## monoclinic SbAsF8 (P21/m)
r2SCAN+D4 results
enthalpy of formation: -2.4 eV/atom

## orthorhombic PtZnGa (Pnma)
r2SCAN results
enthalpy of formation: -0.6 eV/atom